First-principles data

Crystal	Space group	Theory	Remark	ΔH_mix relative to Fe3Al2Si3 (P-1) and Fe3In2Si3 (P-1) [meV/atom]
triclinic Fe3AlInSi3 (iron aluminum indium silicide)	#2	LDA	doubtful: it includes the strain energy of another functional's geometry	-15.38
triclinic Fe6AlIn3Si6 (iron aluminum indium silicide)	#1	GGA-PBEsol	-	1.502